Computed values

According to PBEsol, YInSc$_2$N$_4$ in P2/m has a bulk modulus of 190 GPa.
According to rigid-ion Morse (force field), MgSiO$_3$ (magnesium metasilicate) in C2/m has a bulk modulus of 145 GPa. As measured, MgSiO3 (bridgmanite, Pnma) has a bulk modulus of 246.4 GPa (adiabatic).
At the MACE-MPA-0 (machine-learned potential) level, BaLaCuSe4 in I4mm shows a bulk modulus of 57 GPa.
According to PBEsol, PdBaN in P4$_2$/mmc has a bulk modulus of 90 GPa.
According to EAM (force field), Mo$_3$WTa$_2$ in Amm2 has a bulk modulus of 251 GPa.
According to HSE06, Au$_2$CaGeS$_4$ in I222 has a bulk modulus of 15 GPa.
At the MACE-MPA-0 (machine-learned potential) level, Y2MnRu3Si4 in C222 shows a bulk modulus of 130 GPa.
At the PBEsol+D3(BJ)-ATM level, monoclinic Na$_2$YScTe$_4$ in P2/m, monoclinic shows a bulk modulus of 39 GPa.
According to SevenNet-l3i5 (machine-learned potential), Ir$_3$Fe in P2/m has a bulk modulus of 254 GPa.
According to PBEsol, Al$_2$In$_3$AsSb$_4$ in R3m has a bulk modulus of 49 GPa.
According to PBEsol, NaBrCl$_2$ in P6$_3$/mmc has a bulk modulus of 15 GPa.
At the PET-OMat-S (machine-learned potential) level, Be$_2$Li$_2$PAs in P4mm shows a bulk modulus of 57 GPa.